ωB97X-D3(BJ) run on gaseous SiMe2(OEt)⁺, singlet, cation of: ethoxodimethylsilicon finished: zero-point energy = 3.961 eV
rev-vdW-DF2 with spin-orbit coupling run on AbA BaB-stacked van der Waals heterostructure of monolayer MoSSe (S-Mo-Se, S side down) on monolayer WSe2, sites labeled bottom to top, uppercase for anions and lowercase for cations, strained to the same lattice parameter (remark: not checked against measurements) finished: valence band maximum relative to the vacuum above (at K) = -4.464 eV, share of the valence band maximum on layer 1 from the bottom = 99 %, share of the valence band maximum on layer 2 from the bottom = 1 %, conduction band minimum relative to the vacuum above (at K) = -4.020 eV, share of the conduction band minimum on layer 1 from the bottom = 0.00 %, share of the conduction band minimum on layer 2 from the bottom = 100 %
PBE0-D3(BJ)//ωB97X-D3(BJ) (ωB97X-V for some structures) run on gas-phase ligand-exchange reaction WOF4 + Si2H6 → WH(O)F3 + SiH3SiH2F (remark: not checked against measurements) finished: activation enthalpy at 298 K (from separated reactants, singlet path) = 78.5 kJ/mol
r²SCAN run on Σ3 (112)[1-10] symmetric tilt grain boundary (coherent twin) in bcc W finished: shortest W-W distance = 2.72 Å
r²SCAN run on Sn3GaZr5 in P63/mcm, r²SCAN geometry finished: product ρλ of resistivity and mean free path (constant mean free path, along a) = 35.4 ×10⁻¹⁶ Ω m², product ρλ of resistivity and mean free path (constant mean free path, along c) = 12.6 ×10⁻¹⁶ Ω m², product ρλ of resistivity and mean free path (constant mean free path, from the conductivity's mean over directions) = 22.1 ×10⁻¹⁶ Ω m²
HSE run on ordered In0.125Al0.875N in Cm, molybdenum interstitial, ordered compound, μi set to the pure elements (remark: a lower state may be missing; a hybrid suits this metal reservoir poorly; not checked against measurements) finished: formation energy with Fermi level at valence band top (charge 0) = 8.76 eV
rev-vdW-DF2//r2SCAN+rVV10 run on α-cristobalite SiO2(101) with 4.9 single silanols per nm², etch step (*NH)(*O)2SiF + HF(g) + HF(g) → (*NH)(*O)SiF2 + *OH + HF(g) (HF breaking the Si-O back bond, with a second HF as the proton's relay; NH in place of one of the site's O neighbours), 1.63 nm² cell (remark: r2SCAN+rVV10 missed its lab check on barriers; a higher saddle may lie on the way) finished: activation barrier (from the adsorbed state) = 1.37 eV, transition-state energy (relative to the separated reactants) = 0.21 eV, reverse barrier (from the adsorbed products) = 0.45 eV
r2SCAN+rVV10 run on bare Mo(110), reaction Si(nPr)(OMe)3 → Si(nPr)(OMe)2* + OMe* (Si(nPr)(OMe)3 = trimethoxy(propyl)silane), 1.12 nm² cell (remark: this method missed its lab check on barriers; a lower path may exist) finished: transition-state energy (relative to the separated reactants) = -2.22 eV, largest barrier from a minimum on the path itself = 0.04 eV
ωB97X-D3(BJ) run on gaseous Ti(CH3O)Cl3 finished: dipole moment = 3.96 D
PBE0-D3(BJ)//ωB97X-D3(BJ) run on PbOF2 → PbF2 + O (gas phase) (remark: not checked against measurements) finished: bond dissociation energy at 0 K = 0.46 eV
ωB97X-D3(BJ) run on transition state of the gas-phase oxidative addition Pt(CH3)2(cod) + CH3OH → PtH(CH3O)(CH3)2(cod), singlet path; cod: 1,5-cyclooctadiene finished: O-H distance (breaking bond) = 1.64 Å, O-H Mayer bond order (breaking bond) = 0.21, Pt-O distance (forming bond) = 2.12 Å, Pt-O Mayer bond order (forming bond) = 0.43, Pt-H distance (forming bond) = 1.53 Å, Pt-H Mayer bond order (forming bond) = 0.79
ωB97M-V//PBE0-D3(BJ) run on gas-phase reaction Al(CH3CH(CH2)CH3)2(EtCp) → Al(CH3CH(CH2)CH3)2 + EtCp (remark: not checked against measurements) finished: reaction enthalpy at 298 K = 349.5 kJ/mol
rev-vdW-DF2 run on pristine (100) face of TiN, ordered monolayer of the phosphonic acid C6H7O3P (R-PO(OH)2 → RPO3H* + ½ H2, R = phenyl), 3.2 molecules per square nanometre, with 2 in the computational cell (remark: this kind of calculation missed its lab check) finished: monolayer thickness (from the uncoated surface's top atom to the molecules', not counting H) = 6.3 Å
CCSD(T)//ωB97X-D3(BJ) run on the gas-phase dissociation SbMe2(SMe) → SbMe(SMe) + CH3 (remark: not checked against measurements) finished: bond dissociation energy at 0 K = 2.40 eV
transition-state theory on HSE06-D3(BJ)//r2SCAN+rVV10 run on amorphous Ta2O5 with 4.7×10¹⁴ OH/cm², reaction [C6H6N]* + MoO2Cl2 → Cl* + [C6H6N]MoO2Cl at a full inhibitor layer of aniline (bound by aniline + OH* → C6H6N* + H2O; 3.9 per nm²), less one molecule per cell,, lateral cell area 1.27 nm², under 10 Pa of gas (remark: not checked against measurements; one patch of a glass that a learned potential made; the slab has a lower form; with estimated vibrations) finished: log10 of the rate constant of the reaction from the adsorbed state in s⁻¹ (400 °C) = 7.1
transition-state theory on optB88-vdW//r2SCAN+rVV10 run on amorphous Al2O3 with 7.2×10¹⁴ OH/cm², reaction MoCl5 → MoCl4* + Cl* at a full inhibitor layer of butylphosphonic acid (bound by BuPO3H2 + OH* → PC4H10O3* + H2O; 5.4 per nm²), lateral cell area 1.11 nm², under 10 Pa of gas (remark: not checked against measurements; from a constrained structure, not a true saddle; one patch of a glass that a learned potential made; the reference layer relaxed to a lower form; the slab has a lower form; with estimated vibrations) finished: log10 of the rate constant of the reaction from the adsorbed state in s⁻¹ (400 °C) = -63.8